amorphous In-Ga-Zn oxide (In:Ga:Zn = 3:1:2), O atom (bonded to 2 In and 2 Zn; 2.94 Å from the defect) at an O vacancy holding one H (charge +1; as H on metal; the missing O was bonded to 3 In and 1 Zn; nearest metals Zn at 1.8 Å, In at 2.1 Å, In at 2.5 Å, In at 2.6 Å and Zn at 3.6 Å)
functional: DFT-r2SCAN
remark: such values missed their lab check; a learned potential made the glass
C_Q (e²qQ/h) of ¹⁷O: -2.70 MHz
electric field gradient asymmetry parameter: 0.66